Computed values

When a neutral vacancy on the Ta sublattice in Ta2W3C5 (space group P-6m2, #187) (40-atom cell, from the pure elements) is calculated with DFT-PBEsol, the formation energy is 4.86 eV.
When a neutral vacancy on the Ag sublattice in NiAgS4 (space group P2/c, #13) (24-atom cell, from the pure elements) is calculated with DFT (LDA) (remark: doubtful: it includes the strain energy of another functional's geometry), the formation energy is 0.83 eV.
We ran SG4 on a neutral vacancy on the Sn sublattice (site 2 of 4) in ordered SnS1.25Te0.75 (space group Pm, #6) (24-atom cell, from the pure elements) (remark: doubtful: it includes the strain energy of another functional's geometry) and found that its formation energy is 1.90 eV.
When a neutral Te-on-Se antisite defect (site 1 of 3) in CdZn6Se3Te4 (space group R3m, #160) (42-atom cell, from the pure elements) is calculated with hybrid DFT (HSE06), the formation energy is 0.39 eV.
We ran rSCAN on a neutral N interstitial in AlB3N4 (space group P-43m, #215) (32-atom cell, from the pure elements) (remark: doubtful: it includes the strain energy of another functional's geometry) and found that its formation energy is 5.70 eV.
When a neutral Pd vacancy in YRhPdIn (space group F-43m) (32-atom cell, from the pure elements) is calculated with PET-MAD-S 1.6 (machine-learned potential), the formation energy is 1.13 eV.
When a neutral Ta vacancy in Ta4CoSi (space group I422) (24-atom cell, from the pure elements) is calculated with optB86b-vdW (remark: doubtful: it includes the strain energy of another functional's geometry), the formation energy is 3.82 eV.
We ran DFT-PBEsol on a neutral vacancy on the Ba sublattice (14-fold site) in Ba5Bi2O2 (space group P4/mmm, #123) (36-atom cell, from the pure elements) (remark: doubtful) and found that its formation energy is 3.88 eV.